formula & space group & theory & magnetic moment per atom [μ_B/atom] \\
\hline
Ba2In2Te3 & R-3m & r2SCAN+rVV10 & 0.00 \\
OsTe$_2$ & Pnnm, no. 58 & r2SCAN+rVV10 & 0.00 \\
Zr$_2$Cd$_3$ & I4/mmm, no. 139 & PBEsol & 0.00 \\
BaPa$_2$O$_6$ & P$\bar{3}$1m, no. 162 & r2SCAN & 0.00 \\